GLLB-SC run on bromoform (CHBr3) (P6_3, hexagonal) (remark: doubtful) finished: hole mass (harmonic mean over directions) = 4.474 m_e
r2SCAN run on ZnBe4S2Se3 (I-4m2) finished: hole mass (harmonic mean over directions) = 0.425 m_e
vdW-DF2 run on trirutile ZnTa2O6 finished: hole mass (harmonic mean over directions) = 1.901 m_e
rev-vdW-DF2 run on CdTe (R-3m, rhombohedral) finished: hole mass (harmonic mean over directions) = 0.414 m_e, shear modulus (Hill average) = 11.98 GPa, Young's modulus (Hill average) = 30.40 GPa, elastic constant C11 = 54.20 GPa, elastic constant C12 = 21.81 GPa; vs experiment: CdTe (F-43m): shear modulus 14.2 GPa; CdTe (zincblende, F-43m): hole mass 0.66 m_e (77 K), Young's modulus 37 GPa
rev-vdW-DF2 run on SnZrBr6 (C2/m, monoclinic) (remark: doubtful) finished: hole mass (harmonic mean over directions) = 0.444 m_e
r2SCAN+rVV10 run on Sn2PtS6 (P-3m1) finished: hole mass (harmonic mean over directions) = 2.351 m_e
rev-vdW-DF2 run on PbSe (Cmcm) (remark: doubtful) finished: hole mass (harmonic mean over directions) = 0.170 m_e; vs experiment: PbSe (Fm-3m): hole mass 0.34 m_e (300 K)
HSE06 run on CSe2 (P4_2/mnm, tetragonal), at 2 GPa (remark: doubtful) finished: hole mass (harmonic mean over directions) = 0.553 m_e